Computed values

Within WC, Ta2ZrTiSi4 (space group Pm) (remark: doubtful: it includes the strain energy of another functional's geometry) is found to have an E_form of -0.68 eV atom⁻¹.
Within SevenNet-0 (machine-learned potential), Ni2Co3RuSi4 (space group Fmm2) is found to have an E_form of -0.45 eV atom⁻¹.
TaCoNiGa (space group F-43m) was studied in LDA, where its E_form equals -0.38 eV atom⁻¹.
Within MACE-MPA-0 (machine-learned potential), Ti3SbO2 (space group P-3m1) is found to have an E_form of -1.73 eV atom⁻¹.
NiZrAs (space group Cmcm) was studied in r2SCAN+D3(BJ), where its E_form equals -0.59 eV atom⁻¹.
NaLa2Se3 (space group P-3m1) was studied in LDA (remark: doubtful: it includes the strain energy of another functional's geometry), where its E_form equals -1.80 eV atom⁻¹.
Within rSCAN, ordered SrSnSe0.5S1.5 (space group I4/mmm) (remark: doubtful: it includes the strain energy of another functional's geometry) is found to have an E_form of -1.42 eV atom⁻¹.
Within PET-OMAD-S (machine-learned potential), InB4P4Sb (space group R3m) is found to have an E_form of -0.03 eV atom⁻¹.